Calculated properties

We ran HSE06 hybrid DFT on InZrSc₂ [P4/mmm] (under biaxial strain of +2% in the (001) plane) (remark: without LO-TO splitting) and found that its highest phonon wavenumber at q = 0 (without LO–TO splitting) is 217 cm^-1.

When ZnCaRb₂F₆ [Fm3̄m] (fixed Rb₂CaCdF₆ cell) is calculated with r2SCAN meta-GGA (remark: without LO-TO splitting), the highest phonon wavenumber at q = 0 (without LO–TO splitting) is 415 cm^-1.

When chalcopyrite SnMgSb₂ is calculated with PET-OMAD-S (machine-learned potential) (remark: without LO-TO splitting), the highest phonon wavenumber at q = 0 (without LO–TO splitting) is 253 cm^-1.

We ran HSE06 hybrid DFT on Cs₄TeSeS₄ [Cm] (remark: without LO-TO splitting) and found that its highest phonon wavenumber at q = 0 (without LO–TO splitting) is 391 cm^-1.

We ran HSE06 hybrid DFT on CuBaF₄ [P4/mbm] (remark: without LO-TO splitting) and found that its highest phonon wavenumber at q = 0 (without LO–TO splitting) is 487 cm^-1.

When Zn₄Ni₂Y [I4/mmm] is calculated with GGA-PBEsol (remark: without LO-TO splitting), the highest phonon wavenumber at q = 0 (without LO–TO splitting) is 263 cm^-1.

We ran r²SCAN+D3(BJ)-ATM on barium metastannate [R3̄] (remark: without LO-TO splitting) and found that its highest phonon wavenumber at q = 0 (without LO–TO splitting) is 614 cm^-1. Experimentally, BaSnO3 (cubic perovskite, Pm-3m) has a highest zone-centre phonon of 723 cm⁻¹ (single crystal, LO3 mode, flux-grown, far-IR spectroscopy).

We ran PET-MAD-S 1.6 (machine-learned potential) on Sn₃InAu₄ [Pmm2] (remark: without LO-TO splitting) and found that its highest phonon wavenumber at q = 0 (without LO–TO splitting) is 175 cm^-1.